Crystal, Space group, Case, Functional, Computed bandgap energy [eV]
Al5P2Sb3, Imm2, -, DFT (LDA), 0.42
Ti2MoAu(110) slab, "P4/mmm, #123", film thickness 4.5 Å, hybrid DFT (HSE06), 0.00